Simulation summary

formula  symmetry  system  functional  result  measured
CaNiZn intermetallic  P-62m  (21-30)-oriented surface, no spin  DFT (r2SCAN)  E_surf 0.99 J m⁻²  -
wurtzite InSb  -  -  r2SCAN+rVV10  ΔEf -0.19 eV atom⁻¹  InSb (zincblende, F-43m): formation enthalpy -30.5 kJ/mol (300 K)